formula  space group  case  method  remark  result
TiSi3C4  #160  -  GFN1-xTB (tight binding)  -  hole eff. mass (directional harmonic avg.) 1.168 m_e
MgGeP2  I-42d  at 1.5 GPa  Hartree-Fock+SOC  without LO-TO splitting  top zone-centre optical mode 426 cm-1
Ga2Te5  I4/m  -  r2SCAN  -  static dielectric constant 21.6
Sc4HfCu  #123  -  vdW-DF2  -  DOS within ~0.2 eV of EF 1.497 states/eV per atom
SrPdCd4  F-43m  -  LDA  -  DOS within ~0.2 eV of EF 0.114 states/eV per atom
Na2TlInBr4  #10  -  MACE-MPA-0 (machine-learned potential)  -  mean atomic volume 33.2 A^3/atom
SnPbGe4S2Te4  #8  under biaxial strain of -1.5% in the (001) plane  PET-OMAD-S (machine-learned potential)  without LO-TO splitting  top zone-centre optical mode 197 cm-1
NbMoS4  Pm  -  HSE06+D3(BJ)  -  mean atomic volume 17.1 A^3/atom
Na3MnH6  #148  under biaxial strain of -3.6% in the (11-20) plane  HSE06  -  mean atomic volume 10.2 A^3/atom
Ca3GaO  #221  under biaxial strain of -1.6% in the (001) plane  MACE-MPA-0 (machine-learned potential)  -  strain energy per atom 2.722 meV atom⁻¹; average of the two in-plane principal stresses (tension taken as positive) -1.269 GPa
PbRuTeO6  #149  +2% equibiaxial strain in (0001), other strain components zero  r2SCAN  -  largest local spin magnetic moment μ_spin 1.296 Bohr magnetons; strain energy per atom 12.17 meV atom⁻¹; average of the two in-plane principal stresses (tension taken as positive) 6.583 GPa
Rb4Li2BiSb  #38  -  mTASK  -  computed bandgap energy 2.91 eV